Computed values

Crystal  Case  Method  Remark  Intensity-weighted mean harmonic frequency [cm-1]
H-terminated Si(100)-(2×1) (one H per dimer atom)  band of the skeletal bend at Mo bonded to three N and Si (mixed with the skeletal bend at C bonded to three C and N; the higher in wavenumber of 2 such; 2 modes per cell) at the reacting site after the step Si-H* + Mo(NtBu)2(NMe2)2 → Si-Mo(NtBu)2(NMe2)* + HNMe2, 1.2 nm² cell  PBEsol  the product may have lower forms  506